Calculated properties

compound	system	theory	remark	activation energy of non-dissociative desorption at 250 °C (Arrhenius) [eV]	base-10 logarithm of the rate constant for desorption of the intact molecule in s⁻¹ at 150 °C	base-10 logarithm of the rate constant for desorption of the intact molecule in s⁻¹ at 250 °C	base-10 logarithm of the rate constant for desorption of the intact molecule in s⁻¹ at 350 °C
amorphous HfO2 with 6.7 OH per nm²	tetrakis(dimethylamido)hafnium adsorbed on a full inhibitor layer of bis(dimethylamino)dimethylsilane (bound by SiMe2(NMe2)2 + H* → SiC4H12N* + C2H7N; 1.7 per nm²), less one molecule per cell,, 1.19 nm² cell	transition-state theory on HSE06-D3(BJ)//r2SCAN+rVV10	not checked against measurements; one patch of a glass that a learned potential made; with estimated vibrations	1.60	0.0	3.7	6.1